When tetragonal NbAs(101)/monoclinic NdPO4(010) is calculated with r²SCAN+rVV10, the shortest interatomic distance across the interface is 2.14 Å and the dipole potential step across the interface is 0.48 eV.
We ran dielectric-dependent PBE0 on a-Ta0.9La0.1O1.46N0.63 on top of GaN (remark: a learned potential made the glass) and found that its calculated insulator band gap is 3.974 eV.